Simulation summary

Task: estimate the DFT (r2SCAN) result for a Zn atom (bonded to 4 O; 2.04 Å from the defect) at an O vacancy with one H 3.2 Å away (charge -1; as H on metal; the missing O was bonded to 4 Zn; the metals nearest to the vacant site are Zn at 1.5 Å, Zn at 1.6 Å, Zn at 2.0 Å, Zn at 2.7 Å and Zn at 3.2 Å) in amorphous In-Zn mixed oxide with a molar In-to-Zn ratio of 1:3 (remark: such values missed their lab check; a learned potential made the glass; it may ionize in a larger cell; metals trap two of the electrons, and in HSE06 such forms are almost never as stable as charge +1; the sign means little, as η is near 1).
Answer: ⁶⁷Zn quadrupole coupling constant (C_Q) 8.3 MHz and asymmetry η<sub>Q</sub> of the quadrupole coupling tensor 0.93

Task: estimate the DFT (PBEsol) result for the band of the Hf-O stretch of O bonded to Hf and Si (one mode per cell) at the reacting site after the step O-H* + SiMe3Cl → O-SiMe3* + HCl on hydroxylated monoclinic HfO2(-111), with 2.3 terminal OH and 2.3 bridging OH per nm² (1.3 nm² cell) (remark: not checked against measurements; the product may have lower forms; less sure, as it couples to atoms that were held).
Answer: infrared intensity per cell for polarization perpendicular to the surface 8.4 km/mol

Task: estimate the DFT (r2SCAN) result for Mg at the Si position paired with Ti at the Si position (MgSi–TiSi) in 4H-silicon carbide in P6<sub>3</sub>mc, #186 (polytype 4H, defect charge -2, Si position with 4-fold C coordination at 1.88-1.89 Å) (remark: such values missed their lab check).
Answer: initial-state Si 2p BE shift vs. pristine bulk (one atom at 4.1 Å from the defect center, lower-valued of 2 distinct environments there) -0.92 eV, initial-state chemical shift of the silicon 2p binding energy, referenced to the perfect lattice, for the atom with the higher value of 2 distinct kinds lying 4.1 Å from the centre of the defect -0.57 eV and Si 2p binding energy shift relative to defect-free bulk in the initial-state approximation (single atom 4.6 Å from the defect centre) -0.91 eV

Q: What does optB88-vdW//rev-vdW-DF2 give for the elementary step Me-amd_ads + CH<sub>3</sub>OH_ads → HMe-amd_ads + CH<sub>3</sub>O_ads on the (0001) facet of Co (HMe-amd: N,N'-dimethylacetamidine, Me-amd: N,N'-dimethylacetamidinate) (remark: not checked against measurements)?
A: The surface reaction energy ΔE, each adsorbate in its own cell is -0.35 eV.

Q: What does rev-vdW-DF2 give for the Al(C<sub>2</sub>H<sub>5</sub>)<sub>3</sub>* → Al(C<sub>2</sub>H<sub>5</sub>)<sub>2</sub>* + C<sub>2</sub>H<sub>5</sub>* step on a mixed Al/Ni-terminated NiAl(110) slab carrying 2.4 co-adsorbed acac per nm² (1.64 nm² cell, acac: acetylacetonate) (remark: this method missed its lab check on clean surfaces' barriers)?
A: The E<sub>TS</sub> − E<sub>IS</sub>, with the adsorbed reactant as initial state is 0.93 eV and the apparent activation barrier, referenced to the gas-phase reactant is 0.23 eV.

Task: estimate the G₀W₀@r2SCAN + r2SCAN relaxation energies result for an interstitial Pt atom (Pt<sub>i</sub>) in alpha-quartz silica in P3<sub>2</sub>21, #154 (remark: a lower state may be missing; spin-orbit coupling matters here, and is left out; less sure for a partly filled d or f shell; an unsure finite-size correction; the host's gap may be too narrow; not converged with the cell's size; not checked against measurements).
Answer: (2+/+) double donor level above the valence band 2.66 eV

Task: estimate the RPBE result for S diffusion along the Σ13 (431)[-111] symmetric tilt grain boundary in fcc Cu (remark: the same calculation in r2SCAN missed its lab check).
Answer: total activation energy for diffusion along [2-57] 1.17 eV

Q: What does DFT (r2SCAN) give for Ca at the Y position (CaY) in cubic yttrium oxide in Ia-3, #206 (-1 charge state, on the 6-fold coordinated Y site (Y–O = 2.28 Å))?
A: The avg. Bader charge (6 O sites, 2.4 Å from defect center) is -1.46 e, the avg. Bader charge (6 Y sites, 3.5 Å from defect center) is 2.19 e and the avg. Bader charge (3 Y sites, 4.0 Å from defect center) is 2.19 e.

Task: estimate the ωB97M-V/SMD//B3LYP-D4 with no outer waters result for the aqueous conversion of [Bi(C2H3O2)(OH)(H2O)4]⁺ (pentagonal pyramidal, singlet, ligand bound by 1 carboxyl O) to [Bi(C2H3O2)(OH)(H2O)2]⁺ (square pyramidal, singlet, ligand bound by 2 carboxyl O) (balanced by liquid water; ligand, in any protonation state: acetate) (remark: not checked against measurements).
Answer: standard-state Gibbs free energy change (25 °C) -11.2 kJ/mol

Q: What does HSE06 ΔSCF give for an added N atom (bonded to 2 Al at 1.86 to 1.91 Å, 1 Ga at 1.95 Å and 1 Zn at 1.99 Å; 1.3 Å into the amorphous Al2O3 from the interface) at an O vacancy with 2 N in place of 2 O beside it (charge +2; 1.2 Å into the amorphous Al2O3 from the interface) in a stack of amorphous Al<sub>2</sub>O<sub>3</sub>/amorphous InGaZn<sub>4</sub>O<sub>7</sub> heterostructure (remark: atoms' shifts narrowly missed their lab check; one small model of the interface; includes a wider rearrangement of the stack)?
A: The core-level N 1s binding energy (on a scale that puts the mean O 1s line of the amorphous Al2O3 at 531 eV, calibrated to one measured line of each element) is 397.40 eV.

Q: What does r2SCAN with half a core hole give for an O atom (neighbours Ga at 1.82 Å (which has 4 O), Ga at 1.92 Å (5 O), Ga at 2.02 Å (5 O)) in amorphous In-Ga mixed oxide with a molar In-to-Ga ratio of 1:5 (undefected host, quenched structure no. 8, broadening width 1 eV, energies corrected to reproduce the experimental peak in ZnO) (remark: not checked against measurements; a learned potential made the glass)?
A: The O K-edge XAS peak cross-section (1st of 3 peaks) is 1.13 Mb, the σ<sub>peak</sub> (O K-edge, 2nd of 3 peaks) is 0.85 Mb and the O K-edge XAS peak height (absolute cross section, 3rd of 3 peaks) is 0.51 Mb.

Task: estimate the RPBE on rescaled r2SCAN geometries result for He trapped at a vacancy of Ti in Ti2N in P42/mnm (He next to 3 N, including the vacancy's formation, He taken from He gas, removed Ti referred to the pure element) (remark: not checked against measurements).
Answer: energy of solution ΔE<sub>sol</sub> (ZPE not included) 4.79 eV and solution energy including r2SCAN zero-point energy 4.87 eV

Q: What does r2SCAN+rVV10 give for the band of the O-H stretch of weakly hydrogen-bonded OH bonded to Al (one mode per cell) at the reacting site after the step O-H* + Hf(NMe2)4 → O-Hf(NMe2)3* + HNMe2 on AlN(10-10) with OH and H coadsorbed one per site on all first-layer Al and N atoms respectively (slab model with a cell area of 0.9 nm²) (remark: the product may have lower forms)?
A: The bond length averaged over the stretching bonds is 0.962 Å and the hydrogen-bonded H···C separation is 2.59 Å.

Q: What does DLPNO-CCSD(T)/CBS//B3LYP-D4 plus ωB97M-V/SMD solvation with no outer waters give for the half-reaction [PtCl(OH)<sub>4</sub>(H<sub>2</sub>O)]⁻(aq) + 2 H⁺(aq) + 2 e⁻ → [PtCl(OH)<sub>2</sub>(H<sub>2</sub>O)]⁻(aq) + 2 H<sub>2</sub>O (remark: the same calculation in ωB97M-V/SMD missed its lab check; the method's mean absolute error on like measurements is 0.29 V)?
A: The standard potential E° vs. SHE is 1.04 V.

Task: estimate the r2SCAN on r2SCAN+rVV10 geometries result for an O atom (bonded to C, and to 3 Mo of the surface) of intact adsorbed 2,2,6,6-tetramethyl-3,5-heptanedione (enol) on clean Mo(110) (adsorption density 0.65 nm⁻²).
Answer: Bader effective charge of oxygen in the ground state -1.17 e, net Bader charge of the core-ionized oxygen atom, core-hole charge included -0.77 e and increase in the adsorbate's Bader electron population with the core hole (an overestimate of the charge transfer) 0.68

Q: What does HSE06 on r2SCAN geometries give for tantalum-doped α-Ga<sub>2</sub>O<sub>3</sub> (R-3c), 6.25% Ga-site substitution, 2.6×10²¹ cm⁻³ (periodic neutral impurities, r2SCAN lattice of the undoped host, spin-orbit coupling neglected) (remark: not checked against measurements; dopant states pin the Fermi level, so the carrier count is an estimate)?
A: The net magnetisation per impurity atom is 1.93 μ_B, the magnetic moment of the tantalum atom is 1.36 μ_B and the magnetic moment on the atoms neighboring Ta is 0.02 μ_B.